BH3* on Mo(110) with C5H5 preadsorbed at 2.3 nm⁻², 1.75 nm² cell
functional: rev-vdW-DF2
nearest-neighbour B_ads–Mo_surf distance: 2.31 Å
nearest-neighbour H_ads–Mo_surf distance: 1.99 Å
r_max(B–H), adsorbate-internal bonds: 1.29 Å